Simulation summary

[r2SCAN+rVV10] Fm-3m NaI(110) on R3c BiAlO3(11-20): d_min (film–substrate) = 2.27 Å
[r2SCAN+rVV10] Pm-3m TmTl(110)/F-43m LiAlSi(110): d_min (film–substrate) = 2.70 Å, interface dipole potential = 0.164 eV
[r2SCAN+rVV10] Im-3m Cs(111)/R-3m Al4C3(0001): d_min (film–substrate) = 3.51 Å, interface dipole potential = -0.554 eV
[r2SCAN+rVV10] I4_1/amd MoB(001)/F-43m InAs(100): d_min (film–substrate) = 2.10 Å, interface dipole potential = -0.696 eV